Computed values

## tetragonal Rb₂MgCl₂I₂ (I4/mmm)
HSE results
formation energy per atom: -1.82 eV atom⁻¹

## hexagonal Zr₂TiAl₃(101̄0) surface (P6₃/mmc), 14.0 Å film
r²SCAN results
E_surf: 1.73 J m⁻²

## trigonal ZrIrP (P31m)
r²SCAN results
DOS near E_F (about ±0.4 eV): 0.519 states/eV per atom

## Cs2NaVCl6 (Fm-3m), Te substituting for Cl, 16.7% Te
HSE03 results
DOS near E_F (about ±0.4 eV): 0.014 states/eV per atom
total spin moment per cell: 1 μB
largest atomic spin magnetic moment: 1.889 μB

## trigonal germanium monosulfide (P3m1), two-dimensional (2D) nanosheet, 2 layers
rVV10 results
cleaving energy: 0.47 J m⁻²

## rhombohedral Mn₅Al₈, W dopant on a Mn site (next to 7 Al and 5 Mn), 1 in 10
MS-B86bl results
DOS near E_F (about ±0.4 eV): 0.596 states/eV per atom
DOS spin polarization near E_F: -16.80 %
total spin moment per cell: 24.33 μB
largest atomic spin magnetic moment: 2.956 μB

## tetragonal Mg₂HfZn₃(110) surface (P4/mmm), 8.9 Å film
PET-OMAD-S (machine-learned potential) results
E_surf: 1.11 J m⁻²

## hexagonal TiCrC (P6̄2m)
GGA-PBEsol results
DOS near E_F (about ±0.4 eV): 0.666 states/eV per atom
DOS spin polarization near E_F: -26.71 %
largest atomic spin magnetic moment: 0.885 μB